## Fe₂RhSn [F4̄3m]
r2SCAN meta-GGA results
magnetisation: 1.15 T
spin polarisation at Fermi level: -35 %

## Li₃Se₆UY₂ [C2/m]
r2SCAN meta-GGA results
magnetisation: 0.12 T